With DD-RSH-CAM, we obtain for the point defect Sb_Y in C-type yttria (substitutional site 8a, coordination number 6 with O ligands, mean bond length at the site 2.28 Å) a distance between Sb and its nearest neighbor O in the +2 charge state of 2.00 angstrom, a magnitude of the Sb displacement from its lattice site for defect charge +2 of 0.00 angstrom, a distance between Sb and its nearest neighbor O in the 0 charge state of 2.05 angstrom, a magnitude of the Sb displacement from its lattice site for defect charge 0 of 0.03 angstrom, a distance between Sb and its nearest neighbor O in the -2 charge state of 2.23 angstrom and a magnitude of the Sb displacement from its lattice site for defect charge -2 of 0.86 angstrom.

With HSE06 on r²SCAN+rVV10 geometries, we obtain for Hf0.5Zr0.5O2:Ti (Pca2₁, Ti on 6.25% of cation sites) (ε = +1% (biaxial), (111) film, Hf15Zr15Ti2O64 SQS supercell, uniform P reversal along the tetragonal-mediated path) (remark: not checked against measurements) a ferroelectric switching energy barrier of 53.4 meV per formula unit.

Calculations on the point defect Nb_Mo in rhombohedral molybdenum disulphide with HSE06 (remark: this method missed its lab check) yield a highest stable charge q of 0.00 e and a q_min (lowest stable charge state) of -1 e.

Calculations on RuF3(OH)⁻(g) → RuF2(OH)(g) + F⁻(g) with ωB97M-V//ωB97X-D3(BJ) (remark: not checked against measurements) yield a D(0 K) of 4.11 eV.